formula	system	theory	remark	initial-state contribution to the In 1s binding energy shift from the average over In atoms in the defect-free film [eV]	In 1s binding energy shift in the initial-state approximation, relative to the same atom without the defect [eV]
non-crystalline InGaZnO4 formed by cooling at 3 kelvin per picosecond	In atom (neighbours O at 2.17, 2.17, 2.19, 2.24, 2.28 and 2.31 Å; nearest metal Ga at 3.14 Å; 3.12 Å from the defect) at interstitial H (charge +1; as a hydroxyl; nearest metals Ga at 2.3 Å, In at 2.5 Å, In at 2.8 Å, In at 3.1 Å and Zn at 3.2 Å)	DFT (r2SCAN)	not checked against measurements; a learned potential made the glass; without the cell's charged background, about 0.2 eV higher per unit of positive charge; with the core hole its sign may differ	0.36	0.24